Computed values

We ran r2SCAN+rVV10 on the reaction In(CH3)3(g) → In(CH3)2* + CH3* (dissociative adsorption) at the two atoms of one dimer (bare As and bare As) on clean c(4×4)β surface of AlAs(001) (middle dimer in the block, 1.28 nm² in-plane cell) (remark: its k-points omit Γ, so the gap may be too wide) and found that its calculated thin-slab E_g including surface states prior to reaction is 1.17 eV. When an O atom (bonded to 3 Ga at 1.83 to 2.11 Å) in amorphous Ga-Zn oxide (Ga:Zn = 1:1) (defect-free, quenched sample 7) is calculated with r2SCAN with semicore states (remark: such values missed their lab check; a learned potential made the glass), the ¹⁷O NMR quadrupolar coupling parameter C_Q is 5.24 MHz.